Computed values

Hf3 N8 Sc5 (R-3m) by r2SCAN → K0 237 GPa
YCu4Al8 (I4/mmm) by r2SCAN → shear modulus G 74 GPa, Young's modulus 182 GPa
CaAg2Te2 (P-3m1) by r2SCAN+rVV10 → magnetization M 0.00 μB/atom
La4 Mg1 Mo2 O12 (R-3) by r2SCAN+U → mass density 6.68 g cm⁻³, E_hull (compound itself excluded from the hull) 25 meV per atom
FeB-type hafnium monosilicide (Pnma) by PBEsol → theoretical bandgap 0.00 eV
ZnFeCrO4 (Imma) by HSE06 → volume 10.5 Å³/atom
Cd1 Cs1 La1 Te3 (Cmcm) by HSE06, with r2SCAN's spin-orbit correction → theoretical band gap Eg in the photovoltaic cell 2.25 eV
CaAl2Si2-type BaMg2As2 by r2SCAN → mass density 4.13 g cm⁻³, E_hull (compound itself excluded from the hull) -123 meV per atom, cohesive energy 3.39 eV/atom
As1 Ni7 (Fm-3m) by r2SCAN → mass density 9.27 g cm⁻³, E_hull (compound itself excluded from the hull) 42 meV per atom, cohesive energy 4.48 eV/atom, density of states at the Fermi level 0.89 per eV per atom
Cr3 O9 Sr4 (C2) by r2SCAN+U → largest atomic magnetic moment 2.32 μ_B, magnetisation μ0M 0.00 T, FM stabilisation energy against the most favourable competing order -84 meV per magnetic atom
Ca2 Si1 Zn1 (P21/m) by r2SCAN → K0 45 GPa
Hf2ZnB2 (Cmmm) by r2SCAN → mass density 11.36 g cm⁻³, E_hull (compound itself excluded from the hull) -11 meV per atom, cohesive energy 6.09 eV/atom, density of states at the Fermi level 0.19 per eV per atom